Computed values

A-type Lu₂O₃ (P3̄m1); PBEsol; polycrystalline shear modulus in the Voigt-Reuss-Hill approximation: 48.23 GPa; VRH Young's modulus: 131.7 GPa; elastic tensor component C11: 273.1 GPa; elastic tensor component C12: 158.2 GPa; elastic tensor component C13: 110.9 GPa; elastic tensor component C33: 199.7 GPa; vs observed: Lu2O3 (Ia-3): Young's modulus = 200 GPa (ceramic); Lu2O3 (Mn2O3 type, Ia-3): shear modulus = 69.31 GPa (polycrystal, 293 K, 96% dense, resonance)
rhombohedral CNi₃, Br(C) defect, 1 of 8 replaced; r²SCAN+rVV10; substitution energy: 3.70 eV
NiCu2Si (I-4m2), neutral Cu-on-Ni antisite, 32-atom cell, from the pure elements; PBEsol; ΔEf: 0.56 eV
ScAgGa (P31m), Cu substituting for Ag (next to 3 Ga and 6 Sc), 1 in 9; r²SCAN+SOC; mean density of states in a window of roughly ±0.4 eV centred on EF: 0.422 states/eV per atom
F₃InLi(110) surface (P1̄), 8.8 Å thick layer; EV93; work function φ: 4.68 eV
CoFePt₆ (Fm3̄m); PBEsol; elastic tensor component C44: 124.5 GPa; largest local magnetic moment (spin contribution): 3.199 μ_B; polycrystalline Poisson's ratio ν (Hill average): 0.330; longitudinal wave velocity of the polycrystalline aggregate: 4.567 km/s; transverse elastic wave velocity in the polycrystal: 2.302 km/s; elastic Debye temperature θD: 317.4 K
V3S2 (I4/mmm), sheet, 3 layers; HSE06+D3(BJ); mean density of states in a window of roughly ±0.2 eV centred on EF: 0.523 states/eV per atom
Cs2TiBr5I (I4mm), neutral Ti vacancy, 36-atom cell; HSE06; calculated largest Eg near the Fermi energy: 2.014 eV; calculated energy gap between occupied and unoccupied states: 2.014 eV